DFT results

Calculations on Ba2 Se3 Te1 in Immm with r2SCAN+rVV10 yield a Ba 5d partial density of states at the Fermi level per eV per Ba atom of 0.013, a Te 5s partial density of states at the Fermi level per eV per Te atom of 0.019, a Te 5p partial density of states at the Fermi level per eV per Te atom of 0.49 and a Se 4p partial density of states at the Fermi level per eV per Se atom of 0.10.